Formula & Space group & Case & Method & Remark & Result \\
\hline
the reaction H2O* → OH* + H* on Rh(111) precovered with 3.0 PF3 per nm² & - & 1.01 nm² cell & rev-vdW-DF2 & not checked against measurements & reaction energy relative to isolated adsorbed species, without coadsorbate interactions 0.05 eV \\
m-zirconium oxide & - & Zr-site Mn (Mn_Zr), charge -1, spin 2, about C1 symmetry, nucleus: O with 3 Zr at 2.07 to 2.13 Å, 2.78 Å from the atom with the most spin & hybrid DFT (HSE06) & - & integrated p spin density inside the atomic PAW sphere 0.009 electrons \\
reaction Ru(dmpd)2* → Ru(CH3C(CH)CHC(CH2)CH3)(dmpd)* + H* on Ru(0001) precovered with 5.0 O per nm² & - & 1.59 nm² cell, dmpd: 2,4-dimethylpentadienyl & harmonic transition-state theory on RPBE//rev-vdW-DF2 & may be too fast, as any rise to the separated fragments isn't counted; the reactant is unbound in this method, so this means little & decadic logarithm of the forward rate coefficient in s⁻¹ at 200 °C 10.0; decadic logarithm of the forward rate coefficient in s⁻¹ at 300 °C 10.6; decadic logarithm of the forward rate coefficient in s⁻¹ at 400 °C 11.1 \\
amorphous InGaZnO4 of low density (5.53 g/cm³) & - & O atom (neighbours Ga at 1.86 Å (which has 4 O), Zn at 1.91 Å (4 O), In at 2.10 Å (5 O)), defect-free, quenched sample 8, 1 eV broadening, energy scale calibrated to ZnO's measured peak & LAK with a full core hole on r2SCAN geometries & not checked against measurements; a learned potential made the glass & O K-edge XAS peak cross-section (1st of 2 peaks) 1.08 Mb; O K-edge XAS peak cross-section (peak 2 of 2) 0.89 Mb \\
hydrogenated amorphous silicon carbide (SiC:H) with 42% H (modelled as Si40C44H60) & - & reaction Si-H + CH3OH → Si-OCH3 + H2 of one molecule with one Si-H bond, at one 1.48 Å bond picked as typical, with the attacked Si bonded to 1 H, 1 C and 2 Si, and the leaving H to 1 Si & PBE0-D3(BJ) on r2SCAN+rVV10 geometries & the same calculation in r2SCAN+rVV10 missed its lab check on reaction energies; the glass is a bond-switching model & reaction energy (relative to the gas-phase molecule and pristine glass, by-product in the gas phase, negative if exothermic) 0.32 eV \\
reaction Ni(tmeda)(C2H4)Cl* → Ni(tmeda)Cl* + C2H4* on Ni(111) & - & tmeda: tetramethylethylenediamine & RPBE//rev-vdW-DF2 & the path may rise further; only an estimate, as no saddle converged; further bonds break past the saddle; the top lies below the separated reactants or products & energy barrier for the surface reaction from the adsorbed initial state -0.21 eV \\
interstitial H near the interface of Al2O3 on Al0.25Ga0.75N(0001) & - & 4.6 Å into the amorphous Al2O3 from interface 2, the N face, (000-1), of Al0.25Ga0.75N against Al2O3, bonded to 1 O at charge +1, bonded to 2 Al at charge -1 & hybrid DFT (HSE06) & one site in one model; this method missed its lab check & Fermi-contact term A_iso for H-1, atom of highest spin density, q = 0 1234.7 MHz \\
cubic trinickel aluminide & Pm-3m & bound N–vacancy pair, with the vacancy on the Al site, & PBEsol on rescaled r2SCAN geometries & not checked against measurements; run without spin, though r2SCAN would give the crystal moments & log₁₀ cv for 50% N trapping at 100 °C (cv in vacancies per host atom) -9.4; log₁₀ cv for 50% N trapping at 400 °C (cv in vacancies per host atom) -6.1; log₁₀ cv for 50% N trapping at 800 °C (cv in vacancies per host atom) -4.6 \\
oxidation of the Al–P bond in the AlP cluster model AlCl2(H2O)-PH2 by Br2 in aqueous solution & - & 3 further explicit waters, etchant at 1 mol/L, multistep oxidation & r2SCAN-D4/SMD//B3LYP-D4 & this method missed its lab check; rough, as its top isn't a saddle; the metal has fewer neighbors than in many solids, so may react far more easily than its film; the metal may hold too few waters; ωB97M-V's barriers on metals are below measured ones & ΔG‡ at 25 °C (maximum rise in G from the reactants or any prior minimum) 8.4 kJ mol⁻¹; log₁₀(k_TST/s⁻¹) per bond (25 °C, [etchant] = 1 M) 11.3 \\
Ti-substituted Pca2₁ HfO2, 12.5% of cation sites & - & (111) film at -2% biaxial strain, one quasi-random Hf28Ti4O64 cell, uniform polarization reversal with oxygen crossing the cation planes, through Pbcm & HSE06 on r2SCAN+rVV10 geometries & not checked against measurements & barrier height for polarization switching 138.1 meV per formula unit \\
orthorhombic nickel monosilicide & Pnma & C_Ni–N_Ni defect pair, with both C and N off-center,, MnP type structure, 96-site supercell, 5.17 Å apart, on lattice sites 4.08 Å apart, sharing no host neighbours, C beside 4 Si and 1 Ni, N beside 3 Si and 1 Ni & DFT (r2SCAN) & - & minimum N-Si distance 1.80 Å; N off-site displacement 1.03 Å \\
crystalline SiO2 in the α-cristobalite form, (101) face, with 4.9 F atoms/nm² & - & ligand transfer F* + HCOOH → HCOO* + HF, which hands HCOO to a top Si atom (originally bonded to 3 O and 1 F), 1.63 nm² cell & HSE06-D3(BJ)//r2SCAN+rVV10 & r2SCAN+rVV10 missed its lab check on barriers & activation energy from the adsorbed state 0.87 eV; apparent activation barrier relative to the separated reactants 0.47 eV; reverse barrier from the adsorbed products 0.37 eV; overall barrier including desorption (largest rise from any state to a later one) 0.91 eV \\
sapphire (aluminium oxide) & - & Ca-Hf pair (Ca_Al–Hf_Al), charge +2, spin 1, about C1 symmetry, nucleus: Al with 6 O at 1.79 to 2.20 Å, 2.2 Å from the atom with the most spin & PBEsol on HSE06 geometries & the isotropic part lacks core polarization & isotropic ²⁷Al HFCC -6.74 MHz; axial part b of the aluminum-27 hyperfine interaction (A∥ = A_iso + 2b) 0.07 MHz \\
amorphous In-Ga-O with In:Ga = 3:1 & - & Ga atom (neighbours O at 1.87, 1.87, 1.94, 1.99 and 2.07 Å; nearest metal In at 3.20 Å), defect-free, quenched sample 5 & r2SCAN ΔSCF & not checked against measurements; a learned potential made the glass & core-electron binding energy shift ΔCEBE of Ga 2p from the Ga mean in the defect-free film 0.20 eV \\
gaseous NiMe2 & - & name: dimethylnickel & binary-encounter-Bethe (BEB) theory on G0W0 levels//ωB97X-D3(BJ) & not checked against measurements; a ground state's spin is unsure & total electron impact ionisation cross-section at 10 eV 0.110 Å²; total electron impact ionisation cross-section at 12 eV 0.496 Å²; total electron impact ionisation cross-section at 15 eV 1.52 Å²; total electron impact ionisation cross-section at 20 eV 3.46 Å²; total electron impact ionisation cross-section at 30 eV 6.30 Å²; total electron impact ionisation cross-section at 50 eV 8.86 Å² \\
amorphous In-Ga-O with In:Ga = 2:1 & - & O atom (bonded to 2 In and 1 Ga at 1.92 to 2.15 Å), defect-free, quenched sample 5 & r2SCAN with semicore states & such values missed their lab check; a learned potential made the glass & oxygen-17 quadrupolar coupling C_Q 3.89 MHz \\
aluminium nitride & - & Sc-N pair (Sc_Al–N_i), charge +1, spin 1, about Cs symmetry & r2SCAN on HSE06 geometries & such values missed their lab check; not corrected for spin contamination; values under 150 MHz may be the supercell's & axial ZFS DSS from the spin-spin interaction alone 21168 MHz; unsigned ZFS E value (electron spin dipolar term only) 40 MHz \\
AlAs (F-43m) with a substitutional sulfur concentration of 1.4×10²¹ cm⁻³ (6.25% of the arsenic sublattice) & - & periodic array of neutral dopants, at the undoped r2SCAN lattice, no spin-orbit coupling & DFT (r2SCAN) & the same calculation in HSE06 missed its lab check & calculated electron-induced band gap change in the pristine host (jellium model, equal carrier density) -0.020 eV; optical effective mass for the same electron doping modelled by a uniform neutralising background instead of dopants 0.438 m0; bare plasma energy of the jellium-doped host at the same electron density 2.07 eV \\
β-gallia & - & Hf-Mg pair (Hf_Ga–Mg_Ga), charge +1, spin 1/2, on the Ga site with 6 O at a mean 2.00 Å and the Ga site with 6 O at a mean 2.00 Å, about C1 symmetry, nucleus: Ga with 6 O at 1.93 to 2.09 Å, 2.09 Å from the atom with the most spin & hybrid DFT (HSE06) & - & ⁶⁹Ga quadrupole coupling constant 18.7 MHz; electric field gradient asymmetry parameter 0.13; Voronoi spin population of the atom -0.006 electrons; PAW-sphere s spin population of the atom -0.003 electrons; integrated p spin density inside the atomic PAW sphere -0.005 electrons \\
amorphous In-Ga-Zn oxide (In:Ga:Zn = 2:1:3) & - & Zn atom (neighbours O at 1.85, 1.87 and 2.10 Å; nearest metal Zn at 2.64 Å; 2.03 Å from the defect) at an O vacancy with one H 3.5 Å away (charge 0; as H on metal; the missing O was bonded to 1 Ga and 3 Zn; the metals nearest to the vacant site are Zn at 1.6 Å, Zn at 2.0 Å, Zn at 2.0 Å, Zn at 2.2 Å and Zn at 3.2 Å) & LAK on r2SCAN geometries & a learned potential made the glass; this form is never the stable one in HSE06 & integrated s spin density within the atom's PAW sphere 0.008 electrons; p component of the local spin magnetization in the PAW sphere 0.024 electrons; l = 2 spin population in the atom's PAW augmentation sphere 0.019 electrons \\
amorphous In-Zn oxide (In:Zn = 2:1) & - & In atom (bonded to 5 O; to 6 O without the defect; 2.70 Å from the defect) at an O vacancy (charge +2; the missing O was bonded to 4 In; nearest metals In at 2.4 Å, In at 2.4 Å, In at 2.7 Å, In at 2.9 Å and Zn at 3.6 Å) & HSE06 on r2SCAN geometries & such values missed their lab check, which had only other elements; a learned potential made the glass & ¹¹⁵In NQCC (C_Q) 71 MHz \\
Si–Si scission by aqueous NH4⁺/HF2⁻ in SiHF2-SiH3 (Si cluster model) & - & 3 further explicit waters, etchant at 1 mol/L, its parts already together, associative path & ωB97M-V/C-PCM//B3LYP-D4 & this method missed its lab check & ΔG‡ at 25 °C (maximum rise in G from the reactants or any prior minimum) 76.7 kJ mol⁻¹; log₁₀(k_TST/s⁻¹) per bond (25 °C, [preassociated etchant] = 1 M) -0.6 \\
amorphous In-Ga-O with In:Ga = 1:5 & - & O atom (neighbours Ga at 1.85 Å (which has 4 O), Ga at 1.88 Å (4 O), Ga at 1.97 Å (4 O); 2.48 Å from the defect) at an O vacancy (charge +2; the missing O was bonded to 4 Ga; nearest metals Ga at 2.1 Å, Ga at 2.3 Å, Ga at 2.4 Å, Ga at 2.7 Å and Ga at 3.1 Å) & r2SCAN with half a core hole & such values missed their lab check; a learned potential made the glass; includes a lasting rearrangement of the glass & ΔE_onset (O K-edge XAS, relative to the same atom without the defect) -0.26 eV; defect-induced shift of the same atom's O K-edge absorption centroid -0.29 eV \\
(0001) surface of β-Si3N4 bearing 6.0 NH2 and 6.0 NH per square nanometer & - & band of the symmetric stretch of H bonded to two B (one mode per cell) at the reacting site after the step N-H* + B2H6 → N-B2H5* + H2, 1.5 nm² cell & r2SCAN+rVV10 & not checked against measurements; the product may have lower forms & IR intensity per cell with the field normal to the surface 9.0 km/mol \\